DFT results

rev-vdW-DF2 gives the H-transfer step from adsorbed BH₂OH to the Mo(321) surface, BH₂OH* → BHOH* + H* (remark: this method missed its lab check) an activation barrier from the adsorbed reactant of 0.22 eV and an energy of the transition state relative to the gas-phase reactant of -1.88 eV.
RPBE//rev-vdW-DF2 gives the H-transfer step from adsorbed CHNC(CH₃)NC to the Ru(0001) surface, CHNC(CH₃)NC* → CNC(CH₃)NC* + H* an activation barrier from the adsorbed reactant of 0.57 eV.